When a Ga vacancy plus added H near the amorphous Al2O3/amorphous InGaZnO4 interface (2.2 Å from interface 1 on the amorphous InGaZnO4 side) is calculated with TASK (remark: one site in one model; one charge is only metastable; the glass itself may hold the carrier; the passivant doesn't stay bonded at the defect; includes a wider rearrangement of the stack; an unsure charge correction; its depth differs with its charge; the same calculation in HSE06 missed its lab check), the thermodynamic transition level ε(+4/+3) relative to the valence band maximum of amorphous InGaZnO4 is -0.15 eV and the thermodynamic transition level ε(+4/+2) relative to the valence band maximum of amorphous InGaZnO4 is -0.50 eV.
We ran HISS on O vacancy with 2 added H atoms near the amorphous SiO2/amorphous InGaZnO4 interface (2.2 Å from interface 1 on the amorphous InGaZnO4 side) (remark: one site in one model; one charge is only metastable; the passivant doesn't stay bonded at the defect; includes a wider rearrangement of the stack; an unsure charge correction; the same calculation in HSE06 missed its lab check) and found that its thermodynamic transition level ε(+4/+3) relative to the valence band maximum of amorphous InGaZnO4 is 4.87 eV.